First-principles data

Task: estimate the HSE12s+SOC result for Ir$_4$Al$_5$ (#2).
Answer: calculated band gap 0.00 eV

Task: estimate the DFT (PBEsol) result for BaSrSe2O8 (P-3m1).
Answer: formation energy -1.73 eV/atom